First-principles data

According to r2SCAN, GdGe26Si26N (space group R3m) has a formation energy of 0.0 eV per atom. According to r2SCAN, GeSiB5 (space group C2) has an electronic permittivity by r2SCAN of 9.04. At the HSE06 level, K2NiF4-type Ca2GeO4 shows a calculated band gap of 5.1 eV. At the r2SCAN level, Ba20Bi3Sc8O28 (space group Pmmm) shows a volume of 21 Å³ per atom. According to QSGW, CaGeSCl (space group P-3m1) has a calculated band gap of 1.3 eV. According to r2SCAN+rVV10, SrFeN2 (space group P-1) has a density of 5.04 g/cm³, an energy above competing phases of 35 meV/atom and a cohesive energy of 4.74 eV/atom. According to r2SCAN+rVV10, In2W3Mo3Se3S3 (space group P-6) (spin polarisation off) has a volume of 21 Å³ per atom. According to r2SCAN, Ni2Pt (space group C2/c) has a largest atomic moment of 0.89 μB, a magnetisation of 0.63 T, a size of the spin polarisation at Fermi level of 75 % and a lead of parallel spins over the best other order of 61 meV per magnetic atom. At the r2SCAN level, CaZnO2 (space group Pnma) shows a density of 4.80 g/cm³, an energy above competing phases of 34 meV/atom and a cohesive energy of 4.69 eV/atom. According to r2SCAN+rVV10, the point defect V_Cu (q = 0) in Sc2PdCu (space group Fm-3m) has a change of the net moment by a vacancy of 0.00 μB. According to r2SCAN, La2Sc5Zr3C2N8 (space group Cm) has a formation energy of -1.7 eV per atom. At the r2SCAN level, Pt2Ge (space group I4/mmm) shows a volume of 17 Å³ per atom.